Computed values

* Mg-Zn-Al compound MgZn<sub>3</sub>Al<sub>2</sub> (#15): r²SCAN average Bader charge of Mg 1.55 e, average Bader charge of Zn -0.55 e, average Bader charge of Al 0.05 e
* Sr-Ag-Zn compound SrAgZn (#62): r²SCAN average atomic basin volume of strontium from Bader analysis 20.5 Å³, average atomic basin volume of silver from Bader analysis 29.5 Å³, average atomic basin volume of zinc from Bader analysis 23.4 Å³